First-principles data

At the PBEsol level, Pt2AgAu [P2/m] shows a mean density of states in a window of roughly ±0.2 eV centred on E_F of 0.494 states/eV per atom and an average electron speed at the Fermi level of 6.224 10⁵ m/s.

According to PET-OMAD-S (machine-learned potential), CsTlHgS2 [P2/c] has a ΔH_f of -0.56 eV per atom.

According to AM05, PdCu4 [I4/m, No. 87] has a mean density of states in a window of roughly ±0.2 eV centred on E_F of 0.322 states/eV per atom.

According to WC, TaPd2Ni [P4/mmm, No. 123] (-3.6% isotropic strain within the (001) plane) has a net spin moment of 0.00 Bohr magnetons per atom.

According to PET-OMAD-S (machine-learned potential), MoPd3 [P63/mmc] has a c44 of 67.78 GPa, a highest Γ-point phonon frequency of the simulation cell of 232.4 cm⁻¹, a ν (Hill average) of 0.330, a polycrystalline longitudinal sound velocity of 5.348 km/s, a polycrystalline transverse sound velocity of 2.693 km/s and a Debye temperature derived from elastic moduli of 368.1 K.

According to PBEsol, RbMgAgTe2 [I-4m2, No. 119] has an average electron effective mass of 0.15 mₑ.

According to HSE06, V2STe3 [P-3m1, No. 164] has a net spin moment of 0.35 Bohr magnetons per atom.

According to HSE06, RhAgCu4 [P4/mmm, No. 123] has a ΔH_f of 0.08 eV per atom.